Compound  Case  Functional  Remark  Result
Ir(111) (clean surface)  O atom (bonded to H and C, and to Ir of the surface) of intact adsorbed iPrOH, coverage 0.98 per nm²  PBEsol ΔSCF on r2SCAN+rVV10 geometries  -  O 1s binding energy (referenced to the Fermi level, calibrated to one measured line) 532.55 eV
amorphous HfO2 with 6.7 OH groups/nm²  surface O atom (bonded to Hf, and to Si of the adsorbate; accepting an H bond from O; level with the adsorbate-free surface's top heavy atom) beside the adsorbed product of the step O-H* + SiMe3(NMe2) → O-SiMe3* + HNMe2, coverage 0.84 per nm²  HSE06 ΔSCF on r2SCAN+rVV10 geometries  its lab check passed, but had no case like this; one small patch, and a learned potential made the glass; the product may have lower forms  binding energy E_b of the oxygen 1s level with respect to the vacuum level of the surface without adsorbates (calibrated to one measured line) 534.85 eV; XPS chemical shift of O 1s from the substrate component 0.50 eV
hydroxylated α-Al2O3 (0001) facet with bridge-bonded OH at a surface concentration of 15.3/nm²  O atom (in C10H14IrO4; bonded to C; accepting 2 H bonds from O) of the adsorbed product of the step O-H* + Ir(acac)3 → O-Ir(acac)2* + Hacac, coverage 0.73 per nm²  HSE06 ΔSCF on r2SCAN+rVV10 geometries  its lab check passed, but had no case like this; the product may have lower forms  binding energy E_b of the oxygen 1s level with respect to the vacuum level of the surface without adsorbates (calibrated to one measured line) 534.84 eV; XPS chemical shift of O 1s from the substrate component 0.68 eV
α-cristobalite SiO2(101) with 4.9 single silanols per nm²  surface O atom (bonded to Si, and to Sn of the adsorbate; 0.3 Å below the adsorbate-free surface's top heavy atom) beside the adsorbed product of the step Sn-O-H* + Hf(NMe2)4 → Sn-O-Hf(NMe2)3* + HNMe2 (earlier: SnCl4 binds at O-H and loses Cl as HCl, then H2O replaces the grafted group's Cl with OH, releasing HCl (three times)), coverage 0.61 per nm²  HSE06 ΔSCF on r2SCAN+rVV10 geometries  its lab check passed, but had no case like this; the product may have lower forms  binding energy E_b of the oxygen 1s level with respect to the vacuum level of the surface without adsorbates (calibrated to one measured line) 536.77 eV; XPS chemical shift of O 1s from the substrate component -1.19 eV
HfO2/SiO2 on Si(001) (model 2)  mean line of the regular O atoms inside the amorphous SiO2 on the channel's lower face in a stack  HSE06 ΔSCF  one small model of the interface; includes this model's interface dipole  O 1s BE (vs. Si VBM, calibrated to one measured peak) 531.84 eV
Rh(111) (clean surface)  O atom (in CO; bonded to C) of the adsorbed product of the step W(CO)5* → W(CO)4* + CO* (earlier: W(CO)6 dissociates at its bond to CO), coverage 1.01 per nm²  RPBE ΔSCF on r2SCAN+rVV10 geometries  its lab check passed, but had no case like this; the product may have lower forms  O 1s binding energy (referenced to the Fermi level, calibrated to one measured line) 530.37 eV
Si(100)-2×1 surface saturated with H–Si–Si–OH dimers, all oriented the same way within a row  surface O atom (bonded to H and Si, and to Zr of the adsorbate; donating an H bond to N; level with the adsorbate-free surface's top heavy atom) beside intact adsorbed Zr(NMe2)4, coverage 0.85 per nm²  HSE06 ΔSCF on r2SCAN+rVV10 geometries  its lab check passed, but had no case like this; at best metastable, as a reacted form is lower  binding energy E_b of the oxygen 1s level with respect to the vacuum level of the surface without adsorbates (calibrated to one measured line) 536.43 eV
Ru(0001)-p(2×2)-O (θ = 1/4, hcp sites)  surface O atom (bonded to Ru, and to Si of the adsorbate; 0.8 Å above the adsorbate-free surface's top heavy atom) beside reacted SiH2I2 (split into HISi (on O and Ru), H (on Ru) and I (on Ru)), coverage 0.99 per nm²  r2SCAN ΔSCF on r2SCAN+rVV10 geometries  its lab check passed, but had no case like this; other products may be lower  O 1s binding energy (referenced to the Fermi level, calibrated to one measured line) 529.22 eV